Computed values

The reaction Hf(NMe2)4 → Hf(NMe2)3* + NMe2* (Hf(NMe2)4 = tetrakis(dimethylamido)hafnium) at a full inhibitor layer of ethanol (bound by EtOH → C2H5O* + ½ H2; 5.9 per nm²), less one molecule per cell, on clean (110) facet of Mo (1.54 nm² supercell) was studied in r2SCAN+rVV10 (remark: not checked against measurements; a product has no bond to the surface, and might desorb; the inhibitors move aside, over an unknown barrier; the reference layer relaxed to a lower form), where its reaction energy (from the separated reactants to the adsorbed products) equals 1.18 eV.
the reaction Ru(MeCp)* + O* → Ru* + cyclo[C(CH3)(O)CHCHCHCH]* on Ru(0001) was studied in rev-vdW-DF2 (remark: this method puts whole depositions too far uphill), where its reaction energy (each species adsorbed separately) equals 1.44 eV.